Simulation summary

Crystal & Symmetry & Case & Functional & Remark & Result \\
\hline
non-crystalline In-Ga oxide of metal composition In:Ga = 1:5 & - & O atom (neighbours Ga at 1.83 Å (which has 4 O), Ga at 1.89 Å (4 O), Ga at 2.14 Å (5 O); 1.45 Å from the defect) at an O vacancy (charge +2; the missing O was bonded to 1 In and 2 Ga; nearest metals Ga at 1.7 Å, Ga at 2.3 Å, In at 2.5 Å, Ga at 3.0 Å and Ga at 3.2 Å), 1 eV broadening, energy scale calibrated to ZnO's measured peak & r2SCAN with half a core hole & such values missed their lab check; a learned potential made the glass & oxygen K-edge photoabsorption onset (defined by σ reaching 0.25 Mb) 532.28 eV; center of gravity of the O K-edge absorption from 528 to 548 eV 539.01 eV; 1st peak energy in O K-XANES (of 3 peaks) 534.3 eV; O K-edge NEXAFS peak energy (2nd peak out of 3) 539.8 eV; hν at O K-edge XAS peak 3 of 3 546.2 eV \\
tin-doped P6₃mc InN with 1.39% substitution on the indium sublattice (4.5×10²⁰ dopant atoms/cm³) & - & periodic array of neutral dopants, at the undoped r2SCAN lattice, no spin-orbit coupling & TASK on r2SCAN geometries & the same calculation in HSE06 missed its lab check & Fermi level position above the VBM 1.729 eV; energy upshift ΔE of the fundamental absorption edge 1.251 eV; m*$_{e}$,opt 0.308 m0; bare plasma energy 1.41 eV \\
zinc-blende GaAs & F$\bar{4}$3m & O–Si defect pair (OAs–SiGa), charge 0, Cs symmetry, local vibrational mode: the highest of 4, shared by the defect's O and Si & RPBE at r2SCAN's lattice & - & harmonic frequency calculated in the 64-atom host supercell with one k-point 833 cm⁻¹ \\
the reaction Ir(EtCp)(cod)* → Ir(cyclo[C(CHCH3)CHCHCHCH])(cod)* + H* on Ir(211) precovered with 7.7 O per nm² & - & 1.82 nm² cell, cod: 1,5-cyclooctadiene & RPBE//rev-vdW-DF2 & any barrier to entering the layer is left out & E$_{TS}$ relative to the gas-phase reactant 0.92 eV \\
Sn(NMe2)4 adsorbed on bare rutile TiO2(110) & - & coverage 0.87 per nm², intact & RPBE-D3//r2SCAN+rVV10 & not checked against measurements; depends on the slab's thickness; at best metastable, as a reacted form is lower in r2SCAN+rVV10 & energy of adsorption, negative when adsorption is favorable -1.90 eV \\
bare TiN(100) & - & ordered monolayer of the sulfonic acid C6H6O3S (R-SO3H → RSO3* + ½ H2, R = phenyl), 3.2 molecules per nm², 2 per cell & BEEF-vdW on rev-vdW-DF2 geometries & this kind of calculation missed its lab check; such changes were mostly too negative & work function difference (coated minus uncoated) 0.63 eV \\
gas-phase oxidative addition MoHCp(CO)2 + H2O → MoH2Cp(OH)(CO)2 & - & - & ωB97X-D3(BJ) & - & Hirshfeld partial charge on the Mo atom of the first reactant 0.36 e; d(O–H) of the reacting bond in the second reactant 0.96 Å; Mayer bond order (MBO) of the reactive O–H bond in the second reactant 1.00; oxygen partial charge in reactant 2 (Hirshfeld scheme) -0.33 e \\
the gas-phase dissociation ZrCl3(NCO) → ZrCl3 + NCO & - & - & CCSD(T)//ωB97X-D3(BJ) & not checked against measurements & bond dissociation energy at 0 K 5.07 eV \\
Hf substituting for Ga near the a-HfO$_{2}$/a-InGa$_{3}$Zn$_{2}$O$_{8}$ interface & - & 2.8 Å into the amorphous InGa3Zn2O8 from interface 1, at a site bonded to 4 O & DFT-HSE06 & one site in one model & net magnetic moment (spin only) in charge state +1 0.00 Bohr magnetons; d(Hf–O), shortest bond of the Hf atom, q = +1 1.973 Å; net atomic charge on the Hf atom from IAO population analysis, charge state +1 1.57 e \\
amorphous Ga-Zn oxide (Ga:Zn = 1:2) & - & Zn atom (bonded to 5 O; 2.76 Å from the defect) at interstitial H (charge -1; as a hydroxyl; nearest metals Ga at 2.5 Å, Zn at 2.6 Å, Zn at 2.7 Å, Zn at 2.8 Å and Ga at 2.8 Å) & HSE06 on r2SCAN geometries & such values missed their lab check; a learned potential made the glass; metals trap two of the electrons, and in HSE06 such forms are almost never as stable as charge +1; the sign means little, as η is near 1 & ⁶⁷Zn C_Q -19.4 MHz \\
monoclinic HfO$_{2}$ & - & In–H defect pair (In$_\text{Hf}$–H$_\text{i}$), charge +1, spin 1/2, about C1 symmetry, nucleus: O with 2 Hf at 2.06 to 2.09 Å and 1 In at 2.07 Å, 2.72 Å from the atom with the most spin & r2SCAN on HSE06 geometries & - & nuclear quadrupole coupling constant of ¹⁷O -2.67 MHz; Voronoi spin population of the atom 0.035 electrons \\
non-crystalline In-Zn oxide of metal composition In:Zn = 1:2 & - & Zn atom (neighbours O at 1.87, 1.88 and 1.93 Å; nearest metal Zn at 2.88 Å; 2.32 Å from the defect) at an O vacancy (charge +2; the missing O was bonded to 4 Zn; nearest metals Zn at 2.0 Å, Zn at 2.1 Å, Zn at 2.3 Å, Zn at 2.5 Å and Zn at 3.5 Å) & LAK on r2SCAN geometries & such values missed their lab check; a learned potential made the glass; includes a lasting rearrangement of the glass & ⁶⁷Zn C_Q 54.7 MHz; electric field gradient asymmetry parameter 0.19 \\
F elimination from adsorbed SiF$_{4}$ to adsorbed SiF$_{3}$ on Si-terminated IrSi(011) (lattice axes b < a < c) carrying 15.3 preadsorbed Si/nm² & - & 1.57 nm² cell & RPBE//rev-vdW-DF2 & the surface itself rearranges; the layer is metastable; DFT didn't follow the whole path & transition-state energy relative to the separately adsorbed products 2.20 eV; E$_{TS}$ relative to the gas-phase reactant 1.14 eV \\
cubic NiSi$_{2}$ & Fm$\bar{3}$m & Be substituting for Ni (BeNi), rich limits set by the pure elements or spontaneous vacancies, ignoring other compounds & PBEsol on r2SCAN geometries & not checked against measurements & solution energy of Be under Ni-rich conditions, relative to bulk Be 2.17 eV; solution energy of Be under Si-rich conditions, relative to bulk Be 0.82 eV \\
interstitial H in non-crystalline In-Hf oxide of metal ratio In:Hf = 5:1 & - & 155-atom sample no. 4 & DFT-HSE06 & a learned potential made the glass; the activation energy is too high, to judge by measurements on In-Ga-Zn oxides & macroscopic migration barrier, highest saddle on the easiest long-range path minus deepest-site energy, q = +1 1.37 eV \\
monoclinic Ga$_{2}$O$_{3}$ & - & Fe substituting for Ga (FeGa), octahedral Ga site, charge +1, 2 unpaired electrons, no free-carrier scattering, 1e20 defects/cm³ & PBEsol (partly with r2SCAN force constants) + T-matrix and Boltzmann transport & the same calculation in r2SCAN missed its lab check on dopants that give free carriers; the defect's scattering is probably a little low; leaves out scattering by the defect's spin or reorientation; the change in the bonds probably reaches beyond the atoms calculated; sensitive to a small gap between the defect's levels & mean defect-induced phonon scattering rate at 1.5 THz 0.58 ns⁻¹; mean defect-induced phonon scattering rate at 2 THz 2.7 ns⁻¹; mean defect-induced phonon scattering rate at 3 THz 8.7 ns⁻¹; mean defect-induced phonon scattering rate at 4 THz 33 ns⁻¹; mean defect-induced phonon scattering rate at 6 THz 50 ns⁻¹ \\
Hf(HI)NI3 adsorbed on Hf/N-terminated HfN(100) & - & - & rev-vdW-DF2 & - & q$_{ads}$ (Bader) -1.35 e; change in work function due to adsorption of one adsorbate per 1.03 nm² 0.84 eV; wavenumber of the stiffest harmonic adsorbate mode 2096 cm⁻¹ \\
transition state for the gas-phase abstraction reaction Ga(C$_{2}$H$_{5}$)$_{3}$ + Br → Ga(C$_{2}$H$_{4}$)(C$_{2}$H$_{5}$)$_{2}$ + HBr & - & doublet path & ωB97X-D3(BJ) & - & C···H separation in the bond undergoing cleavage 1.97 Å; Mayer bond index of the breaking C···H bond 0.15; bond-forming Br···H distance 1.47 Å; Mayer's bond order for the nascent bromine-hydrogen bond 0.83 \\
reactant complex of the gas-phase ligand exchange TiHCpCl2 + AlH3 → TiH2CpCl + AlH2Cl & - & singlet & ωB97M-V//ωB97X-D3(BJ) & not checked against measurements & ΔH_298 with respect to the isolated reactants -100.9 kJ mol⁻¹ \\
stack of two antiparallel SnS$_{2}$ monolayers slipping from the AbC AcB to the AbC BaC stacking sequence & - & sites lettered from the bottom, anions in capitals & rev-vdW-DF2 & not checked against measurements; this method probably binds layers somewhat too strongly & interlayer binding energy 16.98 meV/Å²; energy barrier for interlayer sliding 19.23 meV per unit cell; areal sliding energy barrier 1.644 meV/Å² \\
InGaZnO$_{4}$ in the amorphous state & - & O atom (bonded to 2 In and 1 Ga; 2.88 Å from the defect) at an O vacancy with one H 3.5 Å away (charge -1; as H on metal; the missing O was bonded to 3 In and 1 Ga; the metals nearest to the vacant site are In at 1.6 Å, In at 1.8 Å, In at 2.2 Å, Zn at 3.5 Å and Ga at 3.6 Å) & DFT-r2SCAN & not checked against measurements; a learned potential made the glass; metals trap two of the electrons, and in HSE06 such forms are almost never as stable as charge +1; without the cell's charged background, about 0.2 eV higher per unit of positive charge; with the core hole its sign may differ & O 1s BE shift (initial state only) vs. mean O BE of the defect-free film -0.57 eV; initial-state oxygen 1s core-electron binding energy minus that of the same atom without the defect 0.00 eV \\
4H-SiC & P6$_{3}$mc & Mg–Si defect pair (MgSi–SiC), 4H polytype, charge -1, spin 1/2, on the quasi-cubic site of C and the quasi-cubic site of Si, about C3v symmetry, nucleus: Si with 4 C at 1.90 to 1.91 Å, 3.26 Å from the atom with the most spin & PBEsol on HSE06 geometries & the isotropic part lacks core polarization & isotropic hyperfine interaction with the ²⁹Si nucleus -24.1 MHz; b(²⁹Si) (A∥ = a + 2b) -0.28 MHz \\
wurtzite GaN & - & Ca–Ge defect pair (CaGa–GeGa), charge +1, spin 1/2, about C1 symmetry, nucleus: Ga with 4 N at 1.92 to 1.96 Å, 1.96 Å from the atom with the most spin, the lower in isotropic coupling's size of 2 such & PBEsol on HSE06 geometries & - & C$_{Q}$(⁶⁹Ga) 13.7 MHz; Voronoi spin population of the atom -0.002 electrons \\
NF$_{3}$ on the bare palladium (111) surface & - & coverage 0.95 per nm², reacted: split into NF2 (on Pd) and F (on Pd), 1 F-N bond opened & vdW-DF2 & the same calculation in r2SCAN+rVV10 missed its lab check; other products may be lower & E$_{ads}$ for reactive adsorption from the gas phase (negative if exothermic) -1.80 eV \\